{"compound": "fcc hafnium", "method": "PET-OMAD-S (machine-learned potential)", "VRH shear modulus G [GPa]": 29.94, "Hill Young's modulus E_H [GPa]": 82.35, "ΔE vs. HCP [meV atom⁻¹]": 61.66, "Hill-averaged Poisson ratio": 0.375, "polycrystalline longitudinal elastic wave velocity v_l [km s⁻¹]": 3.308, "polycrystalline shear wave velocity [km s⁻¹]": 1.478, "experiment": "Hf (P63/mmc): longitudinal speed of sound 3840 m/s (polycrystal); Hf (hcp, P63/mmc): shear modulus 56 GPa (polycrystal, 298 K), Young's modulus 138 GPa (294 K), Poisson's ratio 0.289, transverse speed of sound 2000 m/s"}
{"compound": "rock-salt TiN", "space_group": "Fm-3m", "system": "at 4.5 GPa", "method": "r²SCAN", "λ_ep": 0.730, "electronic MFP λ_e (T = 300 K) [nm]": 3.974}